Relaxed structures from a DFT study of Zr(NEtMe)4 adsorbed on bare Al(111)

They can include metastable forms and reference structures, such as a clean host or a free molecule. Learned potentials proposed many of the starting structures, and made any amorphous part.

A slab (Al84C12H32N4Zr), relaxed in r2SCAN+rVV10 with the first 42 atoms held:
133
Lattice="12.924 0 0 -6.462 11.1925 0 0 0 31" pbc="T T F"
Al 8.616 0 5
Al 11.385 0.533 5
Al 1.231 1.066 5
Al 4 1.599 5
Al 6.77 2.132 5
Al 9.539 2.665 5
Al -0.615 3.198 5
Al 2.154 3.731 5
Al 4.923 4.264 5
Al 7.693 4.797 5
Al -2.462 5.33 5
Al 0.308 5.863 5
Al 3.077 6.396 5
Al 5.847 6.929 5
Al -4.308 7.462 5
Al -1.539 7.995 5
Al 1.231 8.528 5
Al 4 9.061 5
Al 6.77 9.594 5
Al -3.385 10.127 5
Al -0.615 10.66 5
Al 4.308 0 7.303
Al 7.077 0.533 7.303
Al 9.847 1.066 7.303
Al -0.308 1.599 7.303
Al 2.462 2.132 7.303
Al 5.231 2.665 7.303
Al 8.001 3.198 7.303
Al -2.154 3.731 7.303
Al 0.615 4.264 7.303
Al 3.385 4.797 7.303
Al 6.154 5.33 7.303
Al 8.924 5.863 7.303
Al -1.231 6.396 7.303
Al 1.539 6.929 7.303
Al 4.308 7.462 7.303
Al 7.077 7.995 7.303
Al -3.077 8.528 7.303
Al -0.308 9.061 7.303
Al 2.462 9.594 7.303
Al 5.231 10.127 7.303
Al -4.923 10.66 7.303
Al 0 0.018 9.594
Al 2.758 0.544 9.601
Al 5.524 1.075 9.586
Al 8.322 1.637 9.593
Al 11.047 2.16 9.601
Al 0.922 2.678 9.603
Al 3.683 3.205 9.607
Al 6.463 3.762 9.595
Al -0.939 4.81 9.595
Al 1.844 5.338 9.596
Al 4.613 5.87 9.587
Al 7.416 6.412 9.631
Al -2.806 6.936 9.609
Al 0.001 7.478 9.579
Al 2.766 8.012 9.602
Al 5.533 8.543 9.586
Al -4.621 9.043 9.612
Al -1.861 9.608 9.588
Al 0.916 10.145 9.592
Al 3.687 10.671 9.596
Al 9.225 4.248 9.691
Al 6.754 2.157 11.846
Al 8.609 0.039 11.886
Al 11.358 0.557 11.88
Al 1.213 1.083 11.93
Al 3.982 1.602 11.939
Al -0.637 3.219 11.897
Al 2.135 3.74 11.938
Al 4.893 4.275 11.906
Al -2.456 5.359 11.93
Al 0.316 5.884 11.867
Al 3.071 6.419 11.93
Al 5.834 6.945 11.857
Al -1.576 8.015 11.855
Al 1.21 8.556 11.924
Al 3.981 9.078 11.921
Al 6.749 9.603 11.898
Al -3.414 10.123 11.889
Al -0.635 10.676 11.901
Al 7.683 4.813 11.985
Al 9.513 2.731 12.499
Al 8.593 7.441 12.527
H 10.947 1.226 14.428
H -1.004 6.908 14.391
H 7.39 2.307 14.507
N 9.462 2.74 14.504
H 6.469 6.888 14.535
N 8.534 7.374 14.51
H 6.365 4.346 14.739
H -2.53 8.339 14.666
H 8.414 0.897 14.775
H 6.816 8.599 14.819
H -3.91 9.413 14.763
H -1.396 2.822 14.867
Zr 9.219 5.09 14.85
C 8.305 1.969 14.995
C 10.708 2.119 15.033
C 7.165 7.576 15.021
C -3.53 8.433 15.095
H 0.12 5.871 15.251
C -0.817 6.432 15.353
N -1.926 5.579 15.724
C 6.409 4.458 15.828
H 8.17 2.094 16.073
H 5.672 5.226 16.102
H -0.659 7.221 16.105
H 7.107 7.394 16.096
H 6.081 3.505 16.26
N 7.744 4.84 16.258
C 10.679 1.655 16.484
H 10.022 0.796 16.618
H -0.25 3.599 16.582
C -3.428 8.447 16.613
H 11.686 1.343 16.77
H -2.712 9.215 16.915
H -3.075 7.488 16.992
C -1.775 5.069 17.084
H -4.379 8.681 17.092
H 10.361 2.433 17.177
H 10.314 4.392 17.299
C -0.459 4.342 17.352
H 0.376 5.041 17.381
C 7.782 5.177 17.672
H -1.863 5.899 17.806
H 8.7 5.729 17.89
H 6.955 5.868 17.898
H -0.504 3.835 18.318
H 8.521 3.284 18.436
H 6.762 3.417 18.447
C 7.688 3.971 18.604
H 7.714 4.291 19.648

A slab (Al84C12H32N4Zr), relaxed in r2SCAN+rVV10 with the first 42 atoms held:
133
Lattice="12.924 0 0 -6.462 11.1925 0 0 0 31" pbc="T T F"
Al 8.616 0 5
Al 11.385 0.533 5
Al 1.231 1.066 5
Al 4 1.599 5
Al 6.77 2.132 5
Al 9.539 2.665 5
Al -0.615 3.198 5
Al 2.154 3.731 5
Al 4.923 4.264 5
Al 7.693 4.797 5
Al -2.462 5.33 5
Al 0.308 5.863 5
Al 3.077 6.396 5
Al 5.847 6.929 5
Al -4.308 7.462 5
Al -1.539 7.995 5
Al 1.231 8.528 5
Al 4 9.061 5
Al 6.77 9.594 5
Al -3.385 10.127 5
Al -0.615 10.66 5
Al 4.308 0 7.303
Al 7.077 0.533 7.303
Al 9.847 1.066 7.303
Al -0.308 1.599 7.303
Al 2.462 2.132 7.303
Al 5.231 2.665 7.303
Al 8.001 3.198 7.303
Al -2.154 3.731 7.303
Al 0.615 4.264 7.303
Al 3.385 4.797 7.303
Al 6.154 5.33 7.303
Al 8.924 5.863 7.303
Al -1.231 6.396 7.303
Al 1.539 6.929 7.303
Al 4.308 7.462 7.303
Al 7.077 7.995 7.303
Al -3.077 8.528 7.303
Al -0.308 9.061 7.303
Al 2.462 9.594 7.303
Al 5.231 10.127 7.303
Al -4.923 10.66 7.303
Al 0.006 0.004 9.591
Al 2.772 0.543 9.582
Al 11.064 2.142 9.601
Al 0.91 2.677 9.603
Al 3.677 3.205 9.57
Al 6.463 3.709 9.587
Al 9.226 4.265 9.599
Al -0.934 4.806 9.613
Al 1.83 5.338 9.606
Al 4.605 5.893 9.58
Al 7.379 6.419 9.594
Al -2.782 6.936 9.604
Al -0.015 7.478 9.593
Al 2.754 8.01 9.582
Al 5.55 8.549 9.587
Al -4.619 9.066 9.602
Al -1.833 9.618 9.6
Al 3.661 10.685 9.588
Al 5.569 1.087 9.65
Al 8.273 1.585 9.666
Al 0.93 10.176 9.656
Al 4.89 4.297 11.821
Al 4.007 9.064 11.833
Al 11.376 0.535 11.862
Al 1.218 1.08 11.929
Al 3.988 1.618 11.862
Al 9.467 2.625 11.922
Al -0.655 3.203 11.937
Al 2.124 3.746 11.915
Al 7.672 4.814 11.855
Al -2.484 5.326 11.93
Al 0.286 5.876 11.943
Al 3.055 6.403 11.922
Al 5.833 6.95 11.924
Al 8.605 7.466 11.943
Al -1.554 8.011 11.893
Al 1.214 8.541 11.877
Al 6.778 9.602 11.928
Al -3.38 10.142 11.887
Al -0.577 10.722 12.038
Al 6.687 2.232 12.518
Al 2.211 11.131 12.539
H 4.365 2.476 14.416
H 1.991 8.819 14.471
N 6.458 2.535 14.6
H 5.03 4.079 14.605
H 7.305 4.478 14.625
H 3.692 9.178 14.615
N 2.439 10.867 14.607
H 10.963 0.161 14.689
H -3.041 10.201 14.667
H 9.887 1.546 14.801
H 8.473 3.179 14.818
H -1.601 8.34 14.88
C 5.116 3.046 14.973
C 2.702 9.461 15.003
C 10.009 0.506 15.111
C 7.463 3.495 15.09
Zr 6.883 0.43 15.158
H 3.916 0.6 15.184
H 0.086 8.571 15.322
N -1.098 10.31 15.424
C -2.489 10.733 15.46
C -0.933 8.877 15.568
H 10.082 0.466 16.199
H 7.408 3.62 16.173
C 4.776 3.011 16.456
C 2.646 9.151 16.493
H 3.771 3.414 16.595
H 2.902 8.099 16.636
H -1.148 8.533 16.589
H -4.223 10.874 16.723
C -3.193 10.519 16.795
H 4.791 1.994 16.851
H 8.847 2.138 16.922
H 1.654 9.315 16.914
H 5.462 3.609 17.059
H -3.226 9.463 17.065
H 3.356 9.746 17.071
N 7.297 0.724 17.183
H -2.698 11.065 17.6
C 8.284 1.648 17.714
H -0.411 10.384 17.841
H 7.828 2.442 18.321
C 0.271 11.12 18.27
H 9.009 1.125 18.357
H 1.083 10.555 18.761
H 5.204 1.338 18.915
C 5.993 0.72 19.347
H 6.663 1.372 19.909
H 5.534 0.031 20.058

The free adsorbate (C12H32N4Zr), relaxed in r2SCAN+rVV10:
49
C12H32N4Zr
Zr -0.211 0.207 -0.167
C 0.69 -3.762 -1.105
C 1.169 -2.367 -1.503
N 0.13 -1.357 -1.484
C -0.827 -1.498 -2.565
H 0.254 -3.741 -0.103
H -0.067 -4.139 -1.793
H 1.521 -4.471 -1.106
H 1.627 -2.415 -2.505
H 1.967 -2.06 -0.819
H -1.539 -0.664 -2.556
H -0.333 -1.489 -3.549
H -1.418 -2.422 -2.503
C -1.448 -0.863 3.615
C -1.76 0.166 2.529
N -1.675 -0.348 1.173
C -2.692 -1.333 0.864
H -0.456 -1.291 3.459
H -2.173 -1.678 3.617
H -1.471 -0.398 4.603
H -2.766 0.581 2.707
H -1.059 1.004 2.624
H -2.581 -2.264 1.436
H -2.648 -1.606 -0.195
H -3.701 -0.942 1.064
C 3.474 -0.633 1.264
C 2.012 -0.369 1.615
N 1.422 0.774 0.942
C 1.981 2.046 1.334
H 4.112 0.18 1.611
H 3.6 -0.723 0.183
H 3.826 -1.554 1.734
H 1.421 -1.268 1.359
H 1.916 -0.26 2.709
H 1.398 2.856 0.893
H 3.023 2.173 1.011
H 1.962 2.172 2.428
C 0.453 3.481 -2.462
C -0.255 2.13 -2.412
N -0.942 1.853 -1.161
C -2.099 2.686 -0.928
H 0.973 3.609 -3.414
H 1.186 3.557 -1.656
H -0.254 4.305 -2.357
H 0.491 1.339 -2.582
H -0.963 2.06 -3.257
H -2.8 2.651 -1.778
H -1.84 3.741 -0.768
H -2.631 2.34 -0.04

A slab (Al84C12H32N4Zr), relaxed in rev-vdW-DF2 with the first 42 atoms held:
133
Lattice="13.0959 0 0 -6.548 11.3414 0 0 0 31.4123" pbc="T T F"
Al 8.731 0 5.066
Al 11.536 0.54 5.066
Al 1.247 1.08 5.066
Al 4.053 1.62 5.066
Al 6.86 2.16 5.066
Al 9.666 2.7 5.066
Al -0.623 3.24 5.066
Al 2.183 3.781 5.066
Al 4.989 4.321 5.066
Al 7.795 4.861 5.066
Al -2.495 5.401 5.066
Al 0.312 5.941 5.066
Al 3.118 6.481 5.066
Al 5.925 7.021 5.066
Al -4.365 7.561 5.066
Al -1.56 8.101 5.066
Al 1.247 8.641 5.066
Al 4.053 9.181 5.066
Al 6.86 9.722 5.066
Al -3.43 10.262 5.066
Al -0.623 10.802 5.066
Al 4.365 0 7.4
Al 7.171 0.54 7.4
Al 9.978 1.08 7.4
Al -0.312 1.62 7.4
Al 2.495 2.16 7.4
Al 5.301 2.7 7.4
Al 8.107 3.24 7.4
Al -2.183 3.781 7.4
Al 0.623 4.321 7.4
Al 3.43 4.861 7.4
Al 6.236 5.401 7.4
Al 9.043 5.941 7.4
Al -1.247 6.481 7.4
Al 1.56 7.021 7.4
Al 4.365 7.561 7.4
Al 7.171 8.101 7.4
Al -3.118 8.641 7.4
Al -0.312 9.181 7.4
Al 2.495 9.722 7.4
Al 5.301 10.262 7.4
Al -4.989 10.802 7.4
Al 0.011 0.022 9.711
Al 2.804 0.555 9.721
Al 5.603 1.084 9.702
Al 8.449 1.663 9.702
Al 11.201 2.192 9.718
Al 0.948 2.715 9.724
Al 3.742 3.245 9.731
Al 6.562 3.815 9.71
Al -0.945 4.87 9.715
Al 1.883 5.408 9.716
Al 4.684 5.948 9.706
Al 7.532 6.497 9.746
Al -2.837 7.027 9.725
Al 0.015 7.576 9.694
Al 2.817 8.121 9.725
Al 5.618 8.657 9.704
Al -4.671 9.162 9.722
Al -1.875 9.737 9.706
Al 0.939 10.279 9.71
Al 3.748 10.814 9.717
Al 9.357 4.303 9.829
Al 8.737 0.045 12.026
Al 11.518 0.563 12.027
Al 6.858 2.182 11.969
Al -0.637 3.248 12.049
Al 4.974 4.327 12.05
Al 0.334 5.957 12.004
Al 5.936 7.031 11.994
Al -1.586 8.116 11.989
Al 6.859 9.718 12.04
Al -3.45 10.245 12.027
Al 1.24 1.09 12.085
Al 4.047 1.617 12.096
Al 2.177 3.785 12.098
Al 7.804 4.876 12.143
Al -2.473 5.423 12.085
Al 3.127 6.501 12.085
Al 1.239 8.668 12.073
Al 4.049 9.193 12.075
Al -0.63 10.813 12.052
Al 9.64 2.779 12.649
Al 8.734 7.517 12.676
H -1.034 6.866 14.495
H 11.02 1.233 14.578
H 7.466 2.382 14.613
N 9.554 2.779 14.663
H 6.596 7.056 14.683
N 8.688 7.464 14.668
H 6.439 4.454 14.822
H -2.504 8.366 14.795
H 8.467 0.939 14.886
H -3.852 9.501 14.877
H -1.468 2.829 15.041
Zr 9.32 5.144 14.995
H 7.012 8.765 14.965
C 8.372 2.018 15.121
C 10.789 2.131 15.196
C 7.322 7.721 15.175
C -3.505 8.505 15.23
H 0.08 5.801 15.362
C -0.844 6.399 15.471
C 6.466 4.566 15.921
N -1.98 5.591 15.878
H 8.213 2.13 16.206
H 5.732 5.354 16.184
H -0.64 7.203 16.208
H 6.106 3.612 16.35
H 7.249 7.549 16.261
N 7.804 4.921 16.375
C 10.741 1.653 16.647
H 10.061 0.8 16.77
H -0.326 3.586 16.79
C -3.397 8.55 16.752
H 11.746 1.315 16.94
H -2.645 9.301 17.037
H -3.081 7.579 17.159
H -4.345 8.837 17.23
H 10.43 2.438 17.349
C -1.833 5.105 17.254
C -0.524 4.362 17.541
H 10.412 4.44 17.485
H 0.33 5.052 17.55
C 7.834 5.252 17.796
H 8.766 5.793 18.026
H -1.908 5.958 17.964
H 7.01 5.964 18.017
H -0.577 3.882 18.53
H 8.539 3.339 18.573
H 6.769 3.502 18.564
C 7.71 4.045 18.729
H 7.729 4.369 19.781

A slab (Al84C12H32N4Zr), relaxed in vdW-DF2 with the first 42 atoms held:
133
Lattice="13.2549 0 0 -6.6274 11.4791 0 0 0 31.7936" pbc="T T F"
Al 8.837 0 5.128
Al 11.677 0.547 5.128
Al 1.263 1.093 5.128
Al 4.102 1.64 5.128
Al 6.943 2.187 5.128
Al 9.783 2.733 5.128
Al -0.631 3.28 5.128
Al 2.209 3.826 5.128
Al 5.049 4.373 5.128
Al 7.89 4.92 5.128
Al -2.525 5.466 5.128
Al 0.316 6.013 5.128
Al 3.156 6.56 5.128
Al 5.997 7.106 5.128
Al -4.418 7.653 5.128
Al -1.578 8.2 5.128
Al 1.263 8.746 5.128
Al 4.102 9.293 5.128
Al 6.943 9.84 5.128
Al -3.472 10.386 5.128
Al -0.631 10.933 5.128
Al 4.418 0 7.49
Al 7.258 0.547 7.49
Al 10.099 1.093 7.49
Al -0.316 1.64 7.49
Al 2.525 2.187 7.49
Al 5.365 2.733 7.49
Al 8.206 3.28 7.49
Al -2.209 3.826 7.49
Al 0.631 4.373 7.49
Al 3.472 4.92 7.49
Al 6.312 5.466 7.49
Al 9.153 6.013 7.49
Al -1.262 6.56 7.49
Al 1.578 7.106 7.49
Al 4.418 7.653 7.49
Al 7.258 8.2 7.49
Al -3.156 8.746 7.49
Al -0.316 9.293 7.49
Al 2.525 9.84 7.49
Al 5.365 10.386 7.49
Al -5.049 10.933 7.49
Al 0.017 0.025 9.815
Al 2.851 0.562 9.826
Al 5.684 1.088 9.807
Al 8.567 1.689 9.796
Al 11.341 2.228 9.811
Al 0.972 2.752 9.828
Al 3.81 3.276 9.843
Al 6.676 3.86 9.834
Al -0.973 4.919 9.838
Al 1.916 5.466 9.823
Al 4.756 6.009 9.817
Al 7.633 6.561 9.825
Al -2.864 7.101 9.813
Al 0.023 7.66 9.801
Al 2.866 8.214 9.832
Al 5.698 8.754 9.824
Al -4.722 9.28 9.812
Al -1.895 9.845 9.82
Al 0.959 10.396 9.813
Al 3.802 10.944 9.834
Al 9.469 4.379 10.019
Al 6.987 2.182 12.106
Al 0.333 6.014 12.124
Al 6.078 7.079 12.129
Al -1.634 8.175 12.12
Al 8.859 0.035 12.153
Al 11.67 0.557 12.164
Al 1.273 1.093 12.209
Al 4.118 1.619 12.224
Al -0.647 3.261 12.188
Al 2.218 3.826 12.231
Al 5.075 4.361 12.188
Al 3.19 6.565 12.213
Al 1.256 8.755 12.195
Al 4.121 9.276 12.217
Al 6.966 9.807 12.185
Al -3.496 10.34 12.162
Al -0.632 10.916 12.176
Al -2.527 5.444 12.319
Al 7.967 4.886 12.421
Al 9.796 2.767 13.018
Al 8.854 7.555 13.036
H -1.12 6.793 14.772
H 11.198 1.158 15.015
H 7.638 2.261 14.981
N 9.726 2.714 15.037
N 8.809 7.515 15.044
H 6.708 7.102 15.062
H -2.542 8.436 15.195
H 8.662 0.851 15.265
H 6.494 4.359 15.252
H 7.107 8.803 15.341
H -3.884 9.563 15.27
H -1.443 2.762 15.4
Zr 9.462 5.135 15.382
C 8.536 1.918 15.494
C 10.984 2.074 15.587
H 0.063 5.786 15.591
C 7.417 7.769 15.552
C -3.537 8.578 15.618
C -0.849 6.378 15.74
C 6.542 4.494 16.336
N -1.958 5.571 16.286
H -0.602 7.214 16.415
H 8.371 2.027 16.568
H 5.818 5.279 16.602
H 7.345 7.603 16.629
H 6.207 3.556 16.796
N 7.907 4.873 16.755
C 10.955 1.675 17.077
H -0.234 3.615 17.243
C -3.432 8.626 17.155
H 10.283 0.834 17.256
H 11.958 1.362 17.378
H -2.68 9.37 17.436
H -3.125 7.664 17.566
H -4.373 8.919 17.623
H 10.647 2.496 17.725
C -1.693 5.191 17.697
H 0.496 5.118 17.815
C -0.357 4.449 17.935
H -2.514 4.561 18.049
C 7.972 5.212 18.192
H -1.698 6.096 18.328
H 8.906 5.745 18.39
H 7.161 5.918 18.431
H 8.696 3.297 18.963
H 6.936 3.46 19.015
H -0.334 4.057 18.955
C 7.877 3.998 19.143
H 7.933 4.331 20.183
